CoSi2 [Fm-3m], interstitial Sn
functional: PBEsol
remark: not checked against measurements; may not be converged with the cell's size
relative formation energy of Sn (most stable site = 0) under extreme Co-rich conditions, at which a native defect forms at no energy cost: 3.81 eV
relative formation energy of Sn (most stable site = 0) under extreme Si-rich conditions, at which a native defect forms at no energy cost: 3.38 eV
relative formation energy of Sn (most stable site = 0) at chemical potentials midway between the two limits: 3.60 eV